Calculated properties

rhombohedral BiSc₃B₄O₁₂ in No. 155; HSE; energy of formation: -2.85 eV/atom
Hf3GeO8 in I-42m, interstitial Mg; r2SCAN, against HSE06's band edges; defect's donor level, below the conduction-band bottom: 1.57 eV; defect's deepest level, from the nearer band edge: 1.57 eV
(010) monoclinic Pd₅B surface in No. 14; RPBE; surface energy: 1.15 J/m2
Ca7W4O19 in C2/m; r²SCAN; volume: 12.1 Å³/atom
Fe3Al4 in I4/mmm, (001) surface; BEEF-vdW, on RPBE's structures; adsorption energy of O by BEEF-vdW: -1.41 eV; adsorption energy of N by BEEF-vdW: -0.81 eV; adsorption energy of N less that of O by BEEF-vdW: 0.59 eV
tetragonal Ag₁₆TlB₁₅Se₃₂ in No. 82; r²SCAN; energy of formation: -0.12 eV/atom
Ca4CoO6 in R-3c; r2SCAN+rVV10; bulk modulus: 130 GPa
Na2Zn3 in Immm; r²SCAN; energy of formation: -0.03 eV/atom
monoclinic Sc₅BSe₄ in No. 12; r²SCAN; density: 4.71 g/cm³; energy above competing phases: 14 meV/atom; cohesive energy: 5.29 eV/atom; states at Fermi level: 0.33 per eV per atom
(101) tetragonal SnAu₂Sc₂ surface in No. 127; r²SCAN; work function: 3.60 eV
cubic Laves phase Ir₂La, neutral Ir vacancy (V_Ir), iridium chemical potential at its upper limit; r²SCAN; defect formation energy: 2.05 eV
(010) triclinic SnRb₂O₂ surface in No. 2; r2SCAN+rVV10; surface energy: 0.36 J/m2
monoclinic TaZr₂C₂ in No. 15, single copper impurity atom; r²SCAN; heat of solution of Cu: 2.54 eV; heat of solution of Cu at saturation: 2.70 eV; change of volume by one atom of Cu: 9.3 Å³; excess of the heat at saturation over that from the element: 0.16 eV
MgHg3S4 in P-43m; HSE; volume: 25.1 Å³/atom
tetragonal Al₂Ga₂Ce in No. 139; r²SCAN; density: 5.60 g/cm³; energy above competing phases: -58 meV/atom; cohesive energy: 3.88 eV/atom; states at Fermi level: 0.54 per eV per atom
monoclinic Zr₄ScTe₂Se₆ in No. 12; r²SCAN; shear modulus: 34 GPa; Young's modulus: 84 GPa
monoclinic Ni₃Co₈ in No. 12, double counting: fixed, kelvin: 600; r2SCAN+DMFT at 600 K with a fixed double counting; magnetic ions' share of the states at the poorer edge of the gap by DMFT, taken as 0 if there is no gap or a wide band sets it: 0.00 %
Zn8Ga15WO32 in R-3m; r2SCANh; volume: 10.3 Å³/atom
AuZn15Sn16Sb32 in P-4; GGA-PBEsol; density: 5.83 g/cm³; energy above competing phases: 16 meV/atom; states at Fermi level: 0.13 per eV per atom
orthorhombic Mo₈Sc₇FeBa₁₆O₄₈ in No. 69; r2SCAN+U; calculated band gap: 0.83 eV
rhombohedral CrHo₃O₆ in No. 148; r2SCAN+rVV10, without spin-orbit coupling, averaged at 300 K, over all directions; mean hole mass: 6.55 mₑ
aragonite calcium carbonate in No. 62; r2SCAN+rVV10; density: 3.02 g/cm³; energy above competing phases: -220 meV/atom; cohesive energy: 6.18 eV/atom; vs observed: density 2.93 g/cm³ (aragonite, specific gravity); CaCO3 (R-3c): cohesive energy 2849.3 kJ/mol (298 K, enthalpy of atomisation at 298.15 K)
(101̄1) rhombohedral Pd₁₅P₂ surface in No. 148; r²SCAN; surface energy: 1.55 J/m2
tetragonal MnCd₄SeS₄ in No. 82; r2SCAN+rVV10 (remark: the magnetic order is undecided); largest atomic moment: 4.21 μB; magnetisation: 0.23 T; lead of parallel spins over the best other order: -3 meV per magnetic atom